Computed values

DFT-r2SCAN gives ordered LiBr0.25Cl0.75 (space group Pm-3m, no. 221) a total magnetic moment per atom of 0.00 μ_B/atom.

rev-vdW-DF2 predicts that Sc2SbAsO6 (space group R3, no. 146) has a total magnetic moment per atom of 0.00 μ_B/atom.

r²SCAN+D3 predicts that La2SbI2 (space group R-3m) has a total magnetic moment per atom of 0.00 μ_B/atom.

DFT-r2SCAN predicts that NaAu (space group P63/mmc) has a total magnetic moment per atom of 0.00 μ_B/atom.

r²SCAN+U predicts that potassium tetrafluoroferrate(III) (KFeF4) (space group I41/a, no. 88) has a total magnetic moment per atom of 0.00 μ_B/atom.

DFT-HSE06 gives MgCAs2 (space group I-42d) a total magnetic moment per atom of 0.00 μ_B/atom.

DFT-r2SCAN gives BaMg2Ir2 (space group I4/mmm) a total magnetic moment per atom of 0.00 μ_B/atom.

DFT-PBE predicts that half-Heusler BiPdLa has a total magnetic moment per atom of 0.00 μ_B/atom.

DFT-r2SCAN gives VRuSe (space group F-43m, no. 216) a total magnetic moment per atom of 0.33 μ_B/atom.

r²SCAN+rVV10 predicts that PaO2Cl (space group P-3m1) has a total magnetic moment per atom of 0.00 μ_B/atom.

r²SCAN+rVV10 predicts that Rh2La2Li (space group P4/mbm, no. 127) (remark: the magnetic order is undecided) has a total magnetic moment per atom of 0.09 μ_B/atom.

DFT-PBE gives ReSrN3 (space group C2/c, no. 15) a total magnetic moment per atom of 0.00 μ_B/atom.

DFT-PBE predicts that Al4MnTh2 (space group Cmcm, no. 63) has a total magnetic moment per atom of 0.00 μ_B/atom.

r²SCAN+U predicts that FeMn2O6 (space group P1, no. 1) (remark: the magnetic order is undecided) has a total magnetic moment per atom of 0.00 μ_B/atom.

DFT-r2SCAN predicts that LiCaSb (space group P-62m) has a total magnetic moment per atom of 0.00 μ_B/atom.

DFT-r2SCAN gives LuSBr (space group Pmmn) a total magnetic moment per atom of 0.00 μ_B/atom.

optB86b-vdW gives ilmenite AgSbO3 (space group R-3) a total magnetic moment per atom of 0.00 μ_B/atom.

DFT-r2SCAN gives Os2Li2B (space group P63/mmc, no. 194) a total magnetic moment per atom of 0.05 μ_B/atom.

DFT-r2SCAN predicts that TaW3O8 (space group P3m1) has a total magnetic moment per atom of 0.00 μ_B/atom.

DFT-HSE06 predicts that Rb2KInF6 (space group I4/m) has a total magnetic moment per atom of 0.00 μ_B/atom.

r²SCAN+rVV10 gives AlLa4LiSi4 (space group P4/m, no. 83) a total magnetic moment per atom of 0.10 μ_B/atom.

DFT-r2SCAN gives AgRbS (space group I4/mmm, no. 139) a total magnetic moment per atom of 0.00 μ_B/atom.

DFT-r2SCAN gives AlHfPt2 (space group P63/mmc, no. 194) a total magnetic moment per atom of 0.00 μ_B/atom.

DFT-r2SCAN gives LiCa10La (space group P4/mmm) a total magnetic moment per atom of 0.12 μ_B/atom.

DFT-r2SCAN predicts that Ni5Li2H7 (space group C2/m, no. 12) has a total magnetic moment per atom of 0.00 μ_B/atom.

DFT-HSE06 predicts that potassium hexafluoroarsenate(V) (KAsF6) (space group P-31c, no. 163) has a total magnetic moment per atom of 0.00 μ_B/atom.

r²SCAN+D4 predicts that As8S9Cl2 (space group P1, no. 1) has a total magnetic moment per atom of 0.00 μ_B/atom.

DFT-PBE gives MgEu (space group Cmcm, no. 63) a total magnetic moment per atom of 0.00 μ_B/atom.

DFT-PBE predicts that ZrK2Se3 (space group Cmc21, no. 36) has a total magnetic moment per atom of 0.00 μ_B/atom.

DFT-r2SCAN predicts that caesium dicyanamide (CsC2N3) (space group Ima2, no. 46) has a total magnetic moment per atom of 0.00 μ_B/atom.

r²SCAN+rVV10 gives ThCl4 (space group I41/a) a total magnetic moment per atom of 0.00 μ_B/atom.

DFT-PBE predicts that Fe6SiP (space group P4/mmm, no. 123) has a total magnetic moment per atom of 1.19 μ_B/atom.